According to r²SCAN, tetragonal Zr6RuPt intermetallic [I4/mmm, no. 139] has an unscreened free-carrier plasma energy ħω_p of 3.83 eV, a minimum unscreened plasma energy over polarizations of 3.13 eV, a lowest plasmon energy of 16.11 eV, a −ε1/ε2 at 633 nm of 0.27, a solar absorptance αs (opaque) of 37 % and a visible light transmittance of a 10 nm film of 20 %.

At the r²SCAN level, monoclinic Ca4Ag intermetallic [C2/c, no. 15] shows a principal EFG component Vzz at the Ag site of 3.20 ×10²¹ V/m² and an electric field gradient asymmetry η at the silver nucleus of 0.44.

According to r²SCAN, La3Ni7Ru2 [R-3m] has an incompressibility of 131 GPa.

At the r2SCAN+rVV10 level, C14H10N2O [P21] shows an average atomic basin volume of carbon from Bader analysis of 10.2 Å^3, an average atomic basin volume of hydrogen from Bader analysis of 6.1 Å^3, an average atomic basin volume of oxygen from Bader analysis of 18.4 Å^3 and an average atomic basin volume of nitrogen from Bader analysis of 19.0 Å^3.

According to r2SCAN+rVV10, triclinic C14H15FN2O2S [P-1, no. 2] has an average atomic basin volume of carbon from Bader analysis of 9.1 Å^3, an average atomic basin volume of hydrogen from Bader analysis of 5.9 Å^3, an average atomic basin volume of oxygen from Bader analysis of 15.1 Å^3, an average atomic basin volume of nitrogen from Bader analysis of 13.2 Å^3, an average atomic basin volume of sulfur from Bader analysis of 31.4 Å^3 and an average atomic basin volume of fluorine from Bader analysis of 15.3 Å^3.

According to r²SCAN, Mn3Ni12Zn [P4/mmm] has a Ni–Ni nearest-neighbor distance of 2.49 Å, a shortest Ni–Zn bond length of 2.49 Å and a shortest Mn–Ni bond length of 2.50 Å.

According to r²SCAN, rhombohedral Sc4AgAu3 intermetallic [R-3m, no. 166] has an unscreened free-carrier plasma energy ħω_p of 4.71 eV, a minimum unscreened plasma energy over polarizations of 4.48 eV, a lowest plasmon energy of 11.72 eV, a −ε1/ε2 at 633 nm of 0.48, a solar absorptance αs (opaque) of 42 % and a visible light transmittance of a 10 nm film of 57 %.

According to r2SCAN+rVV10, monoclinic rubidium plutonium iodide RbPuI4 [C2/m, no. 12] has a computed band-gap energy of 0.83 eV.

At the r²SCAN level, triclinic rubidium silver europium fluoride Rb2AgEuF6 [P-1, no. 2] shows a magnetic moment of 0.60 μB per atom.

According to r²SCAN, monoclinic tantalum carbide Ta4C3 [C2/m, no. 12] has a Drude plasma energy ħΩ_p of 4.48 eV, an rms band velocity at the Fermi level of 5.35 ×10⁵ m/s, a product of resistivity and mean free path of 14.1 ×10⁻¹⁶ Ω m², a ħω_p,min of 3.69 eV, a largest principal plasma frequency of 5.23 eV and a product of resistivity and electron mean free path along the most favourable axis of 10.3 ×10⁻¹⁶ Ω m².

According to r²SCAN, Co2Sc3B2N3 [I4/mmm] has a mean Bader charge on cobalt atoms of -0.17 e, a mean Bader charge on scandium atoms of 1.86 e, a mean Bader charge on boron atoms of 0.40 e and a mean Bader charge on nitrogen atoms of -2.02 e.

At the r²SCAN level, K2RuOF4 [Pbam] shows an electron band mass of 0.66 m0.

According to r2SCAN+U, monoclinic copper magnesium tungsten oxide CuMg2WO6 [P21/c, no. 14] has a magnetic moment of 0.00 μB per atom.

According to r²SCAN, orthorhombic La2NiRu intermetallic [Amm2, no. 38] has a shortest Ni–Ru bond length of 2.59 Å, a shortest La–Ru bond length of 2.93 Å and a shortest La–Ni bond length of 2.94 Å.

According to r²SCAN, trigonal chromium carbide Cr2C [P-31m, no. 162] has a fractional change in magnetic moment per fractional change in volume of 2.73 and a bulk modulus B of 155 GPa.

According to r²SCAN, monoclinic Sn2OF5 [C2/m, no. 12] has a me* (DOS) of 0.50 m0, a conduction-band effective DOS at 300 K of 9e+18 cm^-3, an energy separation to the next conduction band of 2.25 eV, an effective hole mass of 2.5 m0, a hole DOS mass mdh of 5.6 m0 and a Nv at 300 K of 3.3e+20 cm^-3.